DFT results

Calculations on the C-Sc pair (C$_{O}$–Sc$_{Hf}$) in monoclinic hafnium oxide (#14) (charge 0, spin 1/2, on the O site with 3 Hf at a mean 2.08 Å, about C1 symmetry, nucleus: Hf with 7 O at 2.03 to 2.23 Å, 3.13 Å from the atom with the most spin) with r²SCAN on HSE06 geometries yield a local spin population from Voronoi analysis of 0.012 electrons.